| Compound | Symmetry | Theory | Highest linear CTE in any direction at room temperature from HSE06 [×10⁻⁶ K⁻¹] | Largest absolute linear thermal expansion coefficient at room temperature (HSE06) [×10⁻⁶ K⁻¹] |
|---|---|---|---|---|
| Mg4B6O13 | I-43m | first-order quasi-harmonic phonons in HSE06 (with r2SCAN's k-mesh correction) | 3.0 | 3 |